Calculated properties

- LaY2In3Te6 [C2/m, #12], p-type conduction: HSE06 + SOC S (600 K, doping 1e+18 cm⁻³) 149 μV/K, S (600 K, doping 1e+19 cm⁻³) 160 μV/K, S (600 K, doping 1e+20 cm⁻³) 53 μV/K
- perovskite ErMnO3: r²SCAN+U average on-site IFC (Er) 222 N/m, average on-site IFC (Mn) 341 N/m, average on-site IFC (O) 186 N/m